First-principles data

| crystal | space group | case | functional | remark | result |
|---|---|---|---|---|---|
| interstitial O in non-crystalline InGaZnO4 | - | at a site where it rests at charge 0 as a peroxide ion, with O bonded to Ga at 1.87 Å, Zn at 2.24 Å, and O bonded to Zn at 2.02 Å, Zn at 2.17 Å, In at 2.31 Å, Fermi level at the conduction band minimum, against ½O2 | HSE06 (relaxed in HSE06) | a learned potential made the glass; not checked against measurements, and a related check on crystals missed; one site in one model | defect formation energy E^f[X^q] for q = -1 0.35 eV; defect formation energy E^f[X^q] for q = -2 -1.01 eV |
| adsorbed N2 on a bare monoclinic HfO2 (001) surface | - | associative (non-dissociative) adsorption at 0.95 nm⁻² | rev-vdW-DF2//r2SCAN+rVV10 | the surface is metastable, as it has a lower form | binding energy to the surface (negative if bound) -0.32 eV |
| surface dissociation step CH2* + * → CH* + H* on Al/Ru-terminated RuAl(110) | - | - | harmonic transition-state theory on RPBE//rev-vdW-DF2 | - | base-10 logarithm of the forward reaction rate constant in s⁻¹ at 200 °C 11.5; base-10 logarithm of the forward reaction rate constant in s⁻¹ at 300 °C 11.7; base-10 logarithm of the forward reaction rate constant in s⁻¹ at 400 °C 12.0; common logarithm of the rate constant of the back reaction in s⁻¹ per site, at 300 °C and unit coverages 5.6 |
| bare (110)-oriented Mo | - | band of the C-H stretch of CH2 bonded to two Mo and O (the higher in wavenumber of 2 such; one mode per cell) at the reacting site after the step OMe* → H2C=O* + H* (earlier: OMe is adsorbed alone), computational cell 1.1 nm² in area | r2SCAN+rVV10 | the product may have lower forms | bond length averaged over the stretching bonds 1.097 Å; interatomic force constant along the bond axis, from the Cartesian Hessian 29.3 eV/Å² |
| amorphous In-Ga-Zn-O (In:Ga:Zn = 1:3:6) | - | O atom (neighbours Ga at 1.80 Å (which has 4 O), Zn at 1.94 Å (4 O), Zn at 1.99 Å (4 O)), melt-quench model no. 7, without defects, 1 eV smearing, energy calibration from the experimental ZnO peak position | LAK with a full core hole on r2SCAN geometries | such values missed their lab check; a learned potential made the glass | oxygen K-edge XAS onset (0.25 Mb cross-section threshold) 532.08 eV; spectral centroid Ec of the oxygen K-edge absorption in the range 528 to 548 eV 538.66 eV; energy of the 1st of 2 peaks in the oxygen K-edge X-ray absorption spectrum 537.2 eV; O K-edge XAS peak position (peak 2 of 2) 546.1 eV |
| aqueous conversion of [Y(C2H4NO2)(OH)(H2O)5]⁺ (dodecahedral, singlet, ligand bound by 1 amine N and 1 carboxyl O) to [Y(C2H4NO2)(OH)(H2O)6]⁺ (square antiprismatic, singlet, ligand bound by 1 carboxyl O) | - | balanced by liquid water; ligand, in any protonation state: glycinate | PBE0-D3(BJ)/SMD//B3LYP-D4 with no outer waters | not checked against measurements | standard ΔG at 25 °C 16.7 kJ mol⁻¹ |
| (101)-oriented alpha-cristobalite SiO2 with 4.9 Q3 Si-OH surface sites per nm² | - | band of the rock of CH3 bonded to C (mixed with the wag of CH2 bonded to C and Zn; C-C stretch of CH3 bonded to C; the lower in wavenumber of 2 such; one mode per cell) at the reacting site after the step O-SiMe3* + ZnEt2 → O-ZnEt* + SiMe3Et (earlier: SiMe3(NMe2) binds at O-H and loses NMe2 as HNMe2), computational cell 1.6 nm² in area | r2SCAN+rVV10 | the product may have lower forms | contribution of the assigned motion to the band 41 % |
| amorphous In-Ga oxide (In:Ga = 2:1) | - | O atom (bonded to 2 In and 1 Ga; 3.27 Å from the defect) at interstitial H (charge -1; as a hydroxyl; nearest metals In at 2.5 Å, Ga at 2.7 Å, In at 2.8 Å, In at 2.8 Å and Ga at 2.9 Å) | r2SCAN | not checked against measurements; a learned potential made the glass; it may ionize in a larger cell; metals trap two of the electrons, and in HSE06 such forms are almost never as stable as charge +1; includes a lasting rearrangement of the glass; without the cell's charged background, about 0.2 eV higher per unit of positive charge; with the core hole its sign may differ | O 1s binding energy shift in the initial-state approximation, relative to the O mean in the pristine film -0.42 eV; initial-state chemical shift of the O 1s XPS binding energy from the same atom's defect-free value 0.05 eV |
| amorphous GaZnO_x (Ga/Zn = 1/2) | - | Ga atom (with a share of the trapped electrons; neighbours O at 1.92, 1.92 and 1.98 Å; nearest metal Zn at 2.62 Å; 3.78 Å from the defect) at an O vacancy holding one H (charge -1; as H on metal; the missing O was bonded to 4 Zn; nearest metals Zn at 1.7 Å, Zn at 2.0 Å, Zn at 2.3 Å, Zn at 2.7 Å and Zn at 3.3 Å) | r2SCAN ΔSCF | not checked against measurements; a learned potential made the glass; it may ionize in a larger cell; metals trap two of the electrons, and in HSE06 such forms are almost never as stable as charge +1; includes a lasting rearrangement of the glass; without the cell's charged background, about 0.2 eV higher per unit of positive charge | gallium 2p core-level binding energy minus its mean value in the film without defects -1.09 eV |
| GaAs (gallium arsenide) | - | vacancy–S complex (V_{Ga}–S_{As}), μ_tot(q = -1) = 1 μB, μ_tot(q = -2) = 0 μB | r2SCAN | such energies were too low in their lab check | Eem^vert (e⁻ capture, initial q = -1) 0.48 eV; E_opt (vertical), electron photoionization to the conduction band from charge -2 0.69 eV; vertical optical emission energy, defect to valence band, charge -2 before capture 0.27 eV; optical ionization energy (vertical) for hole detrapping from charge -1 0.47 eV |
| amorphous In-Ga-Zn oxide (In:Ga:Zn = 1:4:1) | - | O atom (bonded to 3 Ga; 3.66 Å from the defect) at interstitial H (charge +1; as a hydroxyl; nearest metals Ga at 2.4 Å, Ga at 2.4 Å, Ga at 2.8 Å, Zn at 2.9 Å and Ga at 3.0 Å) | LAK on r2SCAN geometries | such values missed their lab check; a learned potential made the glass | ¹⁷O C_Q 4.80 MHz |
| the reaction H2O2* → 2 OH* on Ir(111) precovered with 2.5 Me-amd per nm² | - | 1.61 nm² cell, Me-amd: N,N'-dimethylacetamidinate | harmonic transition-state theory on r2SCAN+rVV10//rev-vdW-DF2 | the same calculation in rev-vdW-DF2 missed its lab check on clean surfaces' barriers; any barrier to entering the layer is left out | log10 of the unblocked reaction probability per gas-surface encounter at 300 °C (no blocking by the layer) 0.0 |
| gas-phase reaction SiH3N(CH3)2 + CH3CH2OH → SiH3OCH2CH3 + HN(CH3)2 | - | - | CCSD(T)//ωB97X-D3(BJ) | - | ΔHr(T = 298 K) -42.2 kJ mol⁻¹ |
| Si0.5Ge0.5(100)(2×1) with two H per dimer (one on each atom) | - | etch step (*Ge)2(*SiH)Ge• + SF6(g) → (*Ge)2(*SiH)GeF + SF5(g) (the dangling bond taking F from SF6), simulation box with 1.22 nm² in-plane area | r2SCAN+rVV10 | its k-points omit Γ, so the gap may be too wide; one random arrangement of the alloy | lowest unoccupied energy level of the slab relative to vacuum after the reaction step and removal of any gaseous product -3.73 eV |
| orthorhombic (Pca2_1) Hf0.5Zr0.5O2(001) ferroelectric capacitor with Ta-terminated TaN(111) electrodes at zero bias | - | ordered alloy slab spanning 8 cation planes, NaCl-structure TaN constrained to the film's in-plane lattice, one domain, abrupt interfaces, 1/2 extra oxygen per outermost cation at the top interface, P referenced to cubic fluorite and pointing away from that interface | r2SCAN+rVV10 | the same calculation in HSE06 missed its lab check; an electrode reconstructed | electron injection barrier at the electrode from which the polarization points away 0.71 eV; electron barrier Φe at the interface with positive bound polarization charge 1.79 eV; p-type Schottky barrier with polarisation pointing away from the interface 3.92 eV; p-type Schottky barrier with polarisation pointing towards the interface 2.84 eV |
| bare Cu2O(111) | - | Zn atom (in C2H5Zn; bonded to C, and to 2 O and Cu of the surface) of reacted ZnEt2 (split into C2H5Zn (on Cu and O) and C2H5O (with O from the slab, with no bond to the surface)), coverage 0.81 per nm² | r2SCAN ΔSCF on r2SCAN+rVV10 geometries | its lab check passed, but had no case like this; another termination may be more stable; the surface is metastable, as it has a lower form; includes a rearrangement of the slab; its calibration, in a metal, may not carry over; other products may be lower | binding energy Eb of the zinc 2p3/2 level with respect to the vacuum level of the surface without adsorbates (calibrated to one measured line) 1026.99 eV |
| AlTi2C | P63/mmc, no. 194 | Mg atom occupying an Al lattice site (Mg_{Al}) | r2SCAN | - | Mg magnetic moment 0 Bohr magnetons; Ω_rel 5.1 Å³; shortest magnesium-titanium distance 2.92 Å; shortest magnesium-aluminum distance 3.06 Å |
| AlN (aluminum nitride) | - | Pt atom occupying an Al lattice site (Pt_{Al}), μ_tot(q = -2) = 1 μB, μ_tot(q = -3) = 0 μB | r2SCAN | such energies were too low in their lab check | Eem^vert (e⁻ capture, initial q = -2) 0.28 eV; E_opt (vertical), electron photoionization to the conduction band from charge -3 2.08 eV; vertical optical emission energy, defect to valence band, charge -3 before capture 2.82 eV; optical ionization energy (vertical) for hole detrapping from charge -2 4.63 eV |
| ZrO2(-111) (monoclinic, hydroxylated, bridging OH at 4.5 nm⁻²) | - | Cl atom (in Cl4Ta; bonded to Ta) of the adsorbed product of the step O-H* + TaCl5 → O-TaCl4* + HCl, adsorption density 0.75 nm⁻² | PBEsol ΔSCF on r2SCAN+rVV10 geometries | not checked against measurements; the product may have lower forms | Cl 2p3/2 binding energy shift with respect to the mean Cl bonded to Ta in the free TaCl5 molecule (5 atoms) -2.81 eV |
| wurtzite beryllium oxide | - | interstitial Mo (Mo_{i}), in the lowest-energy configuration along its migration path | PBEsol | the supercell may bias an open shell's anisotropy; not checked against measurements | lowest principal value of the force dipole tensor at defect charge q = +2, Fermi level at the top of the valence band (positive when it dilates the crystal) 21.9 eV; middle eigenvalue of the elastic dipole tensor, charge state +2, EF at the valence band maximum (positive for lattice expansion) 24.1 eV; largest elastic dipole eigenvalue at charge +2, Fermi energy at the valence-band maximum (positive if the lattice expands) 49.8 eV |
| amorphous InZnO_x (In/Zn = 5/1) | - | O atom (bonded to 3 In and 1 Zn; 2.85 Å from the defect) at an O vacancy holding one H (charge -1; as H on metal; the missing O was bonded to 4 In; nearest metals In at 1.9 Å, In at 2.0 Å, In at 2.3 Å, In at 2.9 Å and Zn at 3.7 Å) | HSE06 on r2SCAN geometries | such values missed their lab check; a learned potential made the glass; it may ionize in a larger cell; metals trap two of the electrons, and in HSE06 such forms are almost never as stable as charge +1 | ¹⁷O C_Q 4.84 MHz |
| the gas-phase protolysis SiCl3F + HF → SiCl2F2 + HCl | - | - | transition-state theory with Eckart tunneling on r2SCAN-D4//ωB97X-D3(BJ) | the same calculation in ωB97M-V missed its lab check on rates | log₁₀ of the second-order rate constant (cm³ molecule⁻¹ s⁻¹) in the infinite-pressure limit at 100 °C -27.6; log₁₀ of the second-order rate constant (cm³ molecule⁻¹ s⁻¹) in the infinite-pressure limit at 200 °C -24.5; log₁₀ of the second-order rate constant (cm³ molecule⁻¹ s⁻¹) in the infinite-pressure limit at 300 °C -22.5; log₁₀ of the second-order rate constant (cm³ molecule⁻¹ s⁻¹) in the infinite-pressure limit at 400 °C -21.1 |
| Al2Sc | Fd-3m | free-standing 1.09 nm thick (111) film, 9 atomic layers, both faces Al-terminated and cut 1.64 Å above the next Sc layer | r2SCAN | - | electronic density of states at the Fermi energy, N(EF) 0.549 states/(eV atom) |
| the reaction Co(iPr-amd)2* → Co(iPr-amd)* + iPr-amd* on Si-terminated CoSi2(111) | - | iPr-amd: N,N'-diisopropylacetamidinate | rev-vdW-DF2 | this method missed its lab check | ETS − EIS, with the adsorbed reactant as initial state 0.41 eV; ETS − E(gas-phase reactant) -2.23 eV |